Task: estimate the HSEsol result for MgCdAgInS4 (space group No. 8) (+1.8% shear strain between [001] and [010]).
Answer: onset of the high-absorption region (α ≥ 10/μm) 3.751 eV, reflectance R at λ = 589 nm 17.20 %, refractive index at 589 nm 2.408, extinction coefficient at 589 nm 0.139, refractive index at 193 nm 2.366 and extinction coefficient at 193 nm 1.401

Q: What does HSE06 give for antiperovskite Sr3GeO (space group No. 62) (remark: doubtful: the k-mesh, or the interpolation on it, may be too coarse)?
A: The onset of the high-absorption region (α ≥ 10/μm) is 1.150 eV, the reflectance R at λ = 589 nm is 35.73 %, the refractive index at 589 nm is 3.672 and the extinction coefficient at 589 nm is 1.011.